Computed values

| crystal | system | method | remark | isotropic hyperfine coupling constant of ¹⁷⁷Hf [MHz] | axial part (A∥ − A_iso)/2 of the ¹⁷⁷Hf hyperfine tensor [MHz] |
|---|---|---|---|---|---|
| monoclinic hafnia | complex of a W substitutional on Hf and a C substitutional on O, charge +1, spin 1/2, on the O site with 4 Hf at a mean 2.20 Å, about C1 symmetry, nucleus: Hf with 6 O at 2.02 to 2.29 Å and 1 C at 2.33 Å, 2.33 Å from the atom with the most spin | PBEsol on HSE06 geometries | hardly checked against measurements for such a metal; this charge is never the stable one; the isotropic part lacks core polarization | 17.5 | 3.20 |